First-principles data

## orthorhombic CsI<sub>5</sub>Ra<sub>2</sub> (space group Immm)
HSE06 results
calculated least direct gap: 4.07 eV
calculated band gap with spin-orbit coupling: 3.82 eV
calculated least direct gap with spin-orbit coupling: 3.82 eV